Simulation summary

Task: estimate the r2SCAN and r2SCAN+rVV10 result for aluminium selenide (Al2Se3) (space group Cc, No. 9).
Answer: highest LO frequency of the IR-active modes 441 1/cm

Task: estimate the DFT-r2SCAN result for Ca3BiO3Cl3 (space group Pnma, No. 62).
Answer: highest LO frequency of the IR-active modes 620 1/cm

Task: estimate the DFT-r2SCAN result for LN (LiNbO3) (space group C2/c, No. 15).
Answer: highest LO frequency of the IR-active modes 826 1/cm

Q: What does r2SCAN and r2SCAN+rVV10 give for MgHg2Te3 (space group Cmc21, No. 36)?
A: The highest LO frequency of the IR-active modes is 262 1/cm.

Q: What does PBEsol+U give for SrRu2O6 (space group P-31m, No. 162)?
A: The highest LO frequency of the IR-active modes is 660 1/cm.

Task: estimate the r2SCAN and HSE06 result for cupric hexafluorosilicate (CuSiF6) (space group P-1, No. 2).
Answer: highest LO frequency of the IR-active modes 910 1/cm

Task: estimate the r2SCAN and PBEsol+U result for MnV2Se4 (space group C2/m, No. 12).
Answer: highest LO frequency of the IR-active modes 310 1/cm

Task: estimate the DFT-r2SCAN result for Ag2HgSiS4 (space group Pmn21).
Answer: highest LO frequency of the IR-active modes 534 1/cm

Q: What does DFT-r2SCAN give for SrCaSn (space group Pnma, No. 62)?
A: The highest LO frequency of the IR-active modes is 192 1/cm.

Task: estimate the r2SCAN and HSE06 result for SrCaCu2F8 (space group I-4, No. 82).
Answer: highest LO frequency of the IR-active modes 555 1/cm

Q: What does DFT-r2SCAN give for Li2Mg2Si4O11 (space group P-1)?
A: The highest LO frequency of the IR-active modes is 1176 1/cm.

Task: estimate the DFT-r2SCAN result for Sr2FeH6 (space group Fm-3m, No. 225).
Answer: highest LO frequency of the IR-active modes 1567 1/cm

Q: What does r2SCAN and r2SCAN+rVV10 give for As2Se2S (space group C2/m, No. 12)?
A: The highest LO frequency of the IR-active modes is 345 1/cm.

Q: What does DFT-r2SCAN give for orthorhombic lutetium molybdate?
A: The highest LO frequency of the IR-active modes is 996 1/cm.

Task: estimate the r2SCAN and HSE06 result for Sc3CrS6 (space group R-3, No. 148).
Answer: highest LO frequency of the IR-active modes 409 1/cm

Q: What does r2SCAN+U+rVV10 and HSE06 give for cesium tetrabromomanganate(II) (Cs2MnBr4) (space group Pnma, No. 62)?
A: The highest LO frequency of the IR-active modes is 254 1/cm.